Simulation summary

* single Rh adatom on the bare Ti termination of TiN(111): rev-vdW-DF2 (remark: the program warned about an electronic state) distance to the nearest Ti atom (at the easiest hop's saddle) 2.34 Å, height above the clean surface's outermost atom (at the easiest hop's saddle) 1.82 Å, Bader charge (at the easiest hop's saddle) -1.09 e, magnitude of its Hirshfeld spin moment (at the easiest hop's saddle) 0.04 μB
* individual H atom on the (0001) surface of Ti: DFT (PBEsol) (remark: the program warned about an electronic state) distance to the nearest Ti atom (at the easiest hop's saddle) 1.90 Å, height above the clean surface's outermost atom (at the easiest hop's saddle) 1.17 Å, magnitude of its Hirshfeld spin moment (at the easiest hop's saddle) 0.01 μB